Computed values

r2SCAN predicts that the Si primary knock-on atom (PKA) in Si₂N₂O (sinoite structure, c < b < a, PKA bonded to 3 N and 1 O, 200-atom cell, 0 K, recoil along [-0.25 0.69 1], 46° from the nearest bond direction, impact parameter 0.5 Å to the O atom 3.3 Å ahead, single trajectory at E_PKA = 46.9 eV) (remark: not checked against measurements) has a stored defect energy after relaxation of 8.22 eV.
r²SCAN+rVV10 predicts that a surface Hf atom (bonded to 6 O, and to N of the adsorbate; 2.0 Å below the adsorbate-free surface's top heavy atom) beside intact adsorbed aniline on hydroxylated monoclinic HfO2(-111), with 2.3 terminal OH, 2.3 bridging OH and 2.3 H2O per nm² (coverage 0.76 per nm²) has a distance from Hf to its nearest bonded O neighbour of 2.05 Å, a maximum Hf–O bond length of 2.24 Å and a Hf–N bond length to the adsorbate of 2.46 Å.
r²SCAN+rVV10 with HSE06 band edges gives a platinum atom occupying an aluminum lattice site in cubic ordered AlSb₀.₇₅As₀.₂₅ (space group P4̄3m, no. 215) (ordered phase of the alloy) (remark: such peaks were too low in GaN) a PL peak position for radiative hole capture by the -1 charge state of 0.70 eV.
r2SCAN predicts that an In atom (bonded to 6 O; 2.37 Å from the defect) at interstitial H (charge -1; as a hydroxyl; nearest metals In at 2.4 Å, In at 2.5 Å, In at 2.7 Å, In at 2.9 Å and Ga at 3.2 Å) in amorphous multicomponent oxide with In, Ga and Zn cations in a mole ratio of 10:1:1 (remark: not checked against measurements; a learned potential made the glass; it may ionize in a larger cell; metals trap two of the electrons, and in HSE06 such forms are almost never as stable as charge +1; includes a lasting rearrangement of the glass; without the cell's charged background, about 0.2 eV higher per unit of positive charge; with the core hole its sign may differ) has an initial-state contribution to the In 1s binding energy shift from the average over In atoms in the defect-free film of -0.50 eV and a ΔEB(In 1s, initial state) with respect to the same site in the defect-free cell of -0.15 eV.
HSE06 on r²SCAN geometries predicts that the 108 O atoms in amorphous In-Ga-O with In:Ga = 3:1 (no defects, quench #8) (remark: such values missed their lab check; a learned potential made the glass) has a mean abs(C_Q) of O-17 over all sites of 3.49 MHz, a mean absolute ¹⁷O C_Q of the 44 OM3 sites (M = metal) of 4.90 MHz and a mean absolute ¹⁷O C_Q of the 63 OM4 sites (M = metal) of 2.46 MHz.
ωB97M-V//ωB97X-D3(BJ) predicts that the protolytic elimination of HCl from Sc(OH)Cl₂ + H₂O to form Sc(OH)₂Cl in the gas phase (remark: this method missed its lab check on transition metals' reaction enthalpies) has a reaction enthalpy ΔHr (298 K) of 33.6 kJ/mol, a Gibbs free energy of reaction at 100 °C and 1 bar of 33.3 kJ/mol, a Gibbs free energy of reaction at 200 °C and 1 bar of 32.8 kJ/mol, a Gibbs free energy of reaction at 300 °C and 1 bar of 32.1 kJ/mol and a Gibbs free energy of reaction at 400 °C and 1 bar of 31.2 kJ/mol.
RPBE//rev-vdW-DF2 predicts that Hf(NH2)Cp2Cl adsorbed on Hf/N-terminated HfN(100) (remark: the same calculation in rev-vdW-DF2 missed its lab check) has a ΔEf (vs. Hf(s), CH₄(g), HCl(g), NH₃(g), H₂(g)) of 8.99 eV.
LAK with a full core hole on r²SCAN geometries gives an O atom (neighbours In at 2.06 Å (which has 5 O), In at 2.12 Å (6 O), In at 2.15 Å (6 O); 3.86 Å from the defect) at an O vacancy (charge +2; the missing O was bonded to 4 In; nearest metals In at 2.1 Å, In at 2.1 Å, In at 2.6 Å, In at 3.0 Å and In at 3.5 Å) in amorphous In2O3 (1 eV broadening, energy scale calibrated to ZnO's measured peak) (remark: such values missed their lab check; a learned potential made the glass) an oxygen K-edge photoabsorption onset (defined by σ reaching 0.25 Mb) of 531.13 eV, an O K-edge absorption centroid position in the 528–548 eV window of 538.30 eV, an E_peak (O K-edge XAS, peak 1 of 3) of 533.1 eV, a photon energy of O K-edge absorption peak 2 of 3 of 535.3 eV and an energy of the 3rd of 3 peaks in the O K-edge XAS spectrum of 538.3 eV.